DFT results

Crystal; Symmetry; System; Theory; Remark; Result
Ar at the Σ5 (210)[001] symmetric tilt grain boundary in bcc Mo; -; one solute atom per 0.89 nm²; RPBE; only its sign in r2SCAN was checked against measurements; change in Griffith work of interfacial separation per solute atom (Rice-Wang, negative if embrittling), solute kept at the site where cleavage finds it -6.51 eV
monolayer α-In₂Se₃-type GaInSe₃ whose planes run Se, Ga, Se, In, Se from the bottom; -; AbBaC stacking (polar), lattice optimized for this stacking, energy zero at the polar form with the 4-fold metal below; PBEsol; not checked against measurements; energy relative to the polar phase 8.10 meV per 5-atom cell
wurtzite AlN; P63mc; P on N's site, net spin 1 μB at charge +3 and 0 μB at charge +2; HSE06; the same atoms are lower as another defect; "(3+/2+) triple donor level above the valence band 0.27 eV; (3+/2+) triple donor level below the conduction band 5.33 eV"
Rh; Fm-3m; interstitial C paired with interstitial N, separated by 4.05 Å, 1 host atom adjacent to both, 6 Rh around C, 6 Rh around N, 108-site supercell; RPBE on rescaled r²SCAN geometries; not checked against measurements; binding energy Eb (positive values indicate an attractive interaction) -0.230 eV
splitting of the silicon model compound SiF₃-SiH₃ at the Si-Si bond by the NH₂O⁻ anion in water; -; 3 extra explicit H2O, [etchant] = 1 M, associative pathway; r²SCAN-D4/SMD//B3LYP-D4; "this method missed its lab check; the change with temperature is unreliable"; lg(k/s⁻¹) per bond from Eyring theory at 80 °C and c(etchant) = 1 mol/L 5.8
added hydrogen atom in amorphous Ru₃₇Ta₃₇N₂₆; -; in one cell, at the highest saddle of the easiest endless path, with nearby atoms Ru 1.68, Ru 1.69, Ta 1.89 Å away; r2SCAN; a learned potential made the glass; "Bader atomic charge q(H) -0.35 e; estimated partial volume per H atom 3.2 Å^3; max. displacement u_max of the host atoms (reached by Ta) 0.22 Å"
alpha-Al2O3; R-3c; Ir on Al's site, charge +1, spin 1/2, about C3 symmetry, nucleus: O with 4 Al at 1.85 to 1.97 Å, 4.38 Å from the atom with the most spin, mean of 3 alike; DD-PBE0 on HSE06 geometries; -; "isotropic ¹⁷O hyperfine constant A_iso -1.39 MHz; anisotropic ¹⁷O hyperfine coupling constant b (A∥ = a + 2b) -0.50 MHz; ¹⁷O CQ 2.34 MHz; ∫(ρ↑ − ρ↓) dV over the atom's Voronoi cell 0.002 electrons"
Ir(CH₂CHCH₂)₃(ads) → Ir(CH₂CHCH₂)₂(CH₂CCH₂)(ads) + H(ads) on Ir(111) at a NH precoverage of 5.6 nm⁻²; -; supercell area of 1.61 nm²; optB88-vdW//rev-vdW-DF2; "the same calculation in rev-vdW-DF2 missed its lab check on clean surfaces' barriers; the layer has a lower arrangement that the search missed; the search may have missed a lower arrangement of the layer; any barrier to entering the layer is left out"; ETS relative to the gas-phase reactant 0.04 eV